MgYPdCu [F-43m] by MS2 => density of states within about 0.2 eV of the Fermi level 0.624 states/eV per atom, mean Fermi velocity 5.963 10⁵ m/s
cubic La$_3$GaO [Pm$\bar{3}$m] by WC => density of states within about 0.2 eV of the Fermi level 0.629 states/eV per atom
trigonal ordered Ba$_{0.5}$Ca$_{0.5}$ZnSi [P$\bar{3}$m1] by DFT (r2SCAN) => density of states within about 0.2 eV of the Fermi level 0.194 states/eV per atom
orthorhombic TaTi$_3$Si$_2$Ge$_2$ [Pmmm] by DFT (LDA) => density of states within about 0.2 eV of the Fermi level 0.619 states/eV per atom
cubic RuAgZn$_2$ [Fm$\bar{3}$m] by DFT-PBEsol => density of states within about 0.2 eV of the Fermi level 0.339 states/eV per atom, mean Fermi velocity 5.651 10⁵ m/s, shear modulus (Hill average) 62.85 GPa, Young's modulus (Hill average) 167.3 GPa, elastic constant C11 208.7 GPa, elastic constant C12 143.5 GPa
tetragonal Hf$_3$TiCN$_3$ [P4/mmm] by r²SCAN+D3(BJ)-ATM+SOC => density of states within about 0.2 eV of the Fermi level 0.301 states/eV per atom
Zr2C [P-3m1] by LAK => density of states within about 0.2 eV of the Fermi level 0.574 states/eV per atom, mean Fermi velocity 3.431 10⁵ m/s
tetragonal W$_3$Si$_4$ [I4/mmm], sheared by +3.38% between the [110] and [001] axes by MS0 => density of states within about 0.2 eV of the Fermi level 0.156 states/eV per atom, energy relative to the unstrained cell 10.96 meV/atom, shear stress 7.595 GPa
Ag2In [Cmcm], -0.75% biaxial strain in the (001) plane by v2-sregTM => density of states within about 0.2 eV of the Fermi level 0.283 states/eV per atom
hexagonal NbNi$_6$Si [P$\bar{6}$m2], lattice fixed to that of NbNi$_6$Ga by hybrid DFT (HSE06) => density of states within about 0.2 eV of the Fermi level 0.261 states/eV per atom
tetragonal Ti$_3$B$_2$ [P4/mbm] by r²SCAN+SOC => density of states within about 0.2 eV of the Fermi level 1.098 states/eV per atom
MAX-phase Nb$_2$GaC by DFT (LDA) => density of states within about 0.2 eV of the Fermi level 0.416 states/eV per atom
orthorhombic ScYPtGa [Amm2] by WC => density of states within about 0.2 eV of the Fermi level 0.771 states/eV per atom, mean Fermi velocity 3.095 10⁵ m/s
rhombohedral Ru [R$\bar{3}$m] by hybrid DFT (HSE06) => density of states within about 0.2 eV of the Fermi level 0.669 states/eV per atom, mean Fermi velocity 6.713 10⁵ m/s
hexagonal Ni$_2$Te [P6$_3$/mmc] by AM05 => density of states within about 0.2 eV of the Fermi level 0.819 states/eV per atom
MnNi3Ga2 [P-3m1], +1.5% biaxial strain in the (0001) plane, other dimensions held by PBEsol+SOC => density of states within about 0.2 eV of the Fermi level 0.621 states/eV per atom, largest spin moment on one atom 3.411 μB, largest orbital moment on one atom, in size 0.014 μB
B2 FeSi, -2% (110) biaxial strain by TPSS (remark: doubtful: the average over energy may be far from the value at the Fermi level itself, and can even change the other way) => density of states within about 0.2 eV of the Fermi level 0.285 states/eV per atom
orthorhombic Ru$_2$CuAl$_3$ [Cmmm] by DFT (r2SCAN) => density of states within about 0.2 eV of the Fermi level 0.299 states/eV per atom
hexagonal SrRhSb [P6$_3$/mmc] by hybrid DFT (HSE06) => density of states within about 0.2 eV of the Fermi level 0.827 states/eV per atom
cubic AuMgCuZn [F$\bar{4}$3m], lattice fixed to that of AuAgCuZn by hybrid DFT (HSE06) => density of states within about 0.2 eV of the Fermi level 0.224 states/eV per atom, mean Fermi velocity 14.71 10⁵ m/s
tetragonal LaTiGaGe$_2$ [I$\bar{4}$m2] by DFT (LDA) (remark: doubtful: the average over energy may be far from the value at the Fermi level itself, and can even change the other way) => density of states within about 0.2 eV of the Fermi level 0.690 states/eV per atom
tetragonal ordered Ta$_{0.5}$Nb$_{0.5}$Ni [P4/mmm] by WC => density of states within about 0.2 eV of the Fermi level 0.969 states/eV per atom, mean Fermi velocity 3.913 10⁵ m/s
MoRh2 [Immm] by r²SCAN+rVV10 => density of states within about 0.2 eV of the Fermi level 1.017 states/eV per atom, mean Fermi velocity 4.047 10⁵ m/s
HfNb2VN4 [P3m1] by MS0 => density of states within about 0.2 eV of the Fermi level 0.223 states/eV per atom
monoclinic Mo$_3$Cu [P2/m] by AM05 => density of states within about 0.2 eV of the Fermi level 0.788 states/eV per atom, mean Fermi velocity 3.989 10⁵ m/s
tetragonal TiZn$_2$Si [P4/mmm], +2% (001) biaxial strain, out-of-plane dimension fixed by rSCAN => density of states within about 0.2 eV of the Fermi level 0.290 states/eV per atom, mean Fermi velocity 6.441 10⁵ m/s, energy relative to the unstrained cell 9.889 meV/atom, mean in-plane stress, positive in tension 5.940 GPa
tetragonal VNb$_2$Pt [P4$_2$/mmc] by DFT (r2SCAN) => density of states within about 0.2 eV of the Fermi level 0.862 states/eV per atom, spin polarisation near the Fermi level 22.14 %, largest spin moment on one atom 0.831 μB
rock salt ScS [Fm$\bar{3}$m] by DFT (LDA) => density of states within about 0.2 eV of the Fermi level 0.480 states/eV per atom, mean Fermi velocity 7.841 10⁵ m/s
tetragonal ordered Cs$_{0.5}$K$_{0.5}$InPb [P4mm], sheared by +1.12% between the [100] and [001] axes by DFT (r2SCAN) (remark: doubtful) => density of states within about 0.2 eV of the Fermi level 0.176 states/eV per atom
orthorhombic GeNb$_3$C$_3$Sn [Pmm2], +1% (001) biaxial strain by HSE12s => density of states within about 0.2 eV of the Fermi level 0.385 states/eV per atom
CaPd2Sn [R-3m], +1.5% uniaxial strain along [1-100] by MVS => density of states within about 0.2 eV of the Fermi level 0.480 states/eV per atom, mean Fermi velocity 7.400 10⁵ m/s
hexagonal Ta$_4$Cr$_3$ [P6/mmm] by hybrid DFT (HSE06) => density of states within about 0.2 eV of the Fermi level 0.521 states/eV per atom, shear modulus (Hill average) 83.25 GPa, Young's modulus (Hill average) 223.9 GPa, elastic constant C11 383.5 GPa, elastic constant C12 216.2 GPa, elastic constant C13 141.3 GPa